1. Hf$_2$(CN$_2$)N$_2$ (#71): r2SCAN density 6.86 g/cm³, cohesive energy 6.97 eV/atom
2. orthorhombic Ca$_3$AsN: r²SCAN+rVV10 density 3.29 g/cm³, energy above competing phases -139 meV/atom, cohesive energy 4.23 eV/atom
3. Mn$_4$Sc$_3$HfTi$_8$O$_{24}$ (#146): r2SCAN density 4.94 g/cm³, energy above competing phases 58 meV/atom, cohesive energy 6.53 eV/atom, states at Fermi level 0.20 per eV per atom
4. MgSnTe$_2$ (#164): r²SCAN+rVV10 density 5.61 g/cm³, cohesive energy 3.16 eV/atom
5. Mn(H$_2$PO$_3$)(H$_2$PO$_2$) (#9): r²SCAN+U+rVV10 density 2.56 g/cm³, energy above competing phases 26 meV/atom
6. Bi3Sb5O12 (I-43m): r²SCAN+rVV10 density 7.19 g/cm³, cohesive energy 4.20 eV/atom
7. MgHf$_4$Nb$_6$Sn$_4$C$_8$ (#10): r2SCAN density 8.70 g/cm³, energy above competing phases 14 meV/atom, cohesive energy 6.75 eV/atom
8. Bi$_{24}$V$_2$O$_{41}$ (#5): r2SCAN density 8.80 g/cm³, energy above competing phases -9 meV/atom, cohesive energy 4.14 eV/atom
9. epsilon-Cu$_3$Sb: r2SCAN density 8.88 g/cm³, cohesive energy 3.46 eV/atom, states at Fermi level 0.258 per eV per atom
10. InSn$_2$Sb (#160): r²SCAN+rVV10 density 5.65 g/cm³, energy above competing phases 24 meV/atom, cohesive energy 3.17 eV/atom, states at Fermi level 0.00 per eV per atom
11. PdGe (#129): PBEsol density 9.68 g/cm³, energy above competing phases 48 meV/atom, states at Fermi level 0.19 per eV per atom
12. In$_2$Si$_2$O$_7$ (#12): r2SCAN density 5.01 g/cm³, energy above competing phases -22 meV/atom, cohesive energy 5.60 eV/atom; vs observed: density = 5112 kg/m³